ωB97M-V without VV10//ωB97X-D3(BJ) gives gaseous InCl2(NC4H8) (name: dichloro(pyrrolidino)indium) (remark: not checked against measurements) a rotationally averaged electronic polarisability in the static limit of 17.6 Å^3.